According to HSE06+D3(BJ), CdO4Sn3 in Amm2, no. 38 (+2% biaxial strain parallel to (001), zero out-of-plane strain) (remark: without LO-TO splitting) has a maximum zone-center phonon frequency (no LO-TO splitting) of 510 cm^-1.
According to HSE06, As2CaMg2O8 in P-3, no. 147 has a bulk modulus B of 80 GPa.